crystal & system & theory & remark & transition level above valence band of amorphous ZrO2 (+2/0) [eV] \\
\hline
interstitial O near the interface of amorphous ZrO2 on amorphous Al2O3 & 0.9 Å into the amorphous Al2O3 from interface 1, bonded to 2 Al + 1 Zr at charge +2, bonded to 3 Al at charge -2 & HISS & one site in one model; the defect moves or rebonds away from this site; the same calculation in HSE06 missed its lab check & 1.67 \\